{"compound": "Au3Ag2", "space_group": "C2/m", "system": "at 2 GPa", "method": "HSE06", "volume [Å3/atom]": 17.3}
{"compound": "AuKRbAs", "space_group": "Ama2, orthorhombic", "method": "HSE06", "lowest Γ-point phonon frequency excluding acoustic modes (imaginary reported as negative) [cm-1]": 43.05}
{"compound": "RhNiBaP2", "space_group": "I-4m2, tetragonal", "method": "r2SCAN", "volumetric mass density [g cm⁻³]": 6.214, "mean NN distance [Å]": 2.514, "unit-cell parameter a [Å]": 3.944, "unit-cell edge length c [Å]": 12.40, "mean bond length between the Ni site and its 4 nearest neighbours [Å]": 2.295}
{"compound": "MoZr4", "space_group": "C2/m, monoclinic", "method": "PET-OMAD-S (machine-learned potential)", "bulk modulus B0 [GPa]": 98}
{"compound": "HgPb4STe4", "space_group": "R-3m, rhombohedral", "method": "r2SCAN", "conduction-band effective mass [m0]": 0.18}
{"compound": "Tl2RbGd3S6", "space_group": "C2/m, monoclinic", "method": "PBEsol", "net magnetization [μB/atom]": 1.75}
{"compound": "Ga2AgZr", "space_group": "P4/mmm, tetragonal", "method": "PET-OMAD-S (machine-learned potential)", "lowest Γ-point phonon frequency excluding acoustic modes (imaginary reported as negative) [cm-1]": 87.08}
{"compound": "ZrHf3CN3", "space_group": "Pm-3m, cubic", "method": "MACE-MPA-0 (machine-learned potential)", "ΔEf [eV atom⁻¹]": -1.66}
{"compound": "γ′-AlPt3", "system": "+1.6% (110) biaxial strain", "method": "r²SCAN-L", "calculated VBM–CBM gap [eV]": 0.00}
{"compound": "B7P4Sb3", "space_group": "R3m, rhombohedral", "method": "r2SCAN", "remark": "without LO-TO splitting", "highest phonon wavenumber at q = 0 (without LO–TO splitting) [cm-1]": 793}
{"compound": "Sn2CaK2S4", "space_group": "C2/m, monoclinic", "system": "+1.2% (100) biaxial strain", "method": "PBEsol", "distance from S to its farthest first-shell neighbor [Å]": 2.817, "out-of-plane strain ε⊥ for the (100) orientation [%]": -1.444}
{"compound": "AuV8", "space_group": "I4/mmm, tetragonal", "system": "+2% (001) biaxial strain", "method": "PET-OMat-S (machine-learned potential)", "volume [Å3/atom]": 14.2}
{"compound": "Pt2TaMg", "space_group": "Pmm2, orthorhombic", "method": "LDA", "remark": "doubtful: it includes the strain energy of another functional's geometry", "ΔEf [eV atom⁻¹]": -0.69}
{"compound": "SnCu2Cl6", "space_group": "R3, rhombohedral", "method": "PBEsol", "conduction-band effective mass [m0]": 0.42}
{"compound": "InHgPTe", "space_group": "R3m, rhombohedral", "method": "LDA", "density of states within about 0.2 eV of the Fermi energy [states/eV per atom]": 0.041}
{"compound": "PbPd7", "space_group": "I4/mmm, tetragonal", "method": "r2SCAN", "volume [Å3/atom]": 15.8}